r2SCAN predicts that Ta at the (10-11)[1-210] symmetric tilt grain boundary in hcp Ru (substituting on the most open Ru site, one solute atom per 0.66 nm²) (remark: this method missed its lab check) has a solute binding energy relative to a substitutional site in bulk Ru, negative if bound of -0.37 eV.